Calculated properties

Q: What does HSE06 on r2SCAN geometries give for an In atom (bonded to 6 O at 2.07 to 2.29 Å) in non-crystalline In-Zn oxide of metal composition In:Zn = 2:1 (quenched sample no. 8, free of defects) (remark: such values missed their lab check, which had only other elements; a learned potential made the glass)?
A: The C_Q(¹¹⁵In) is 152 MHz.

Q: What does HSE06 on r2SCAN geometries give for an In atom (bonded to 6 O; 3.44 Å from the defect) at interstitial H (charge +1; as a hydroxyl; nearest metals Ga at 2.4 Å, Ga at 2.5 Å, Ga at 2.9 Å, Ga at 2.9 Å and In at 3.4 Å) in amorphous phase of In-Ga-Zn-O with 2:3:1 cation stoichiometry (remark: such values missed their lab check, which had only other elements; a learned potential made the glass)?
A: The C_Q(¹¹⁵In) is 245 MHz.